formula & case & theory & remark & zinc 2p3/2 core-electron binding energy shift (ΔCEBE) from the same level in the substrate [eV] \\
\hline
bare (10$\bar{1}$0) facet of hexagonal wurtzite ZnO & surface Zn atom (bonded to 3 O, and to F of the adsorbate; level with the adsorbate-free surface's top heavy atom) beside the adsorbed product of the step WF6 → WF5* + F*, at a coverage of 0.75/nm² & PBEsol ΔSCF on r2SCAN+rVV10 geometries & its lab check passed, but had no case like this; the product may have lower forms & 0.23 \\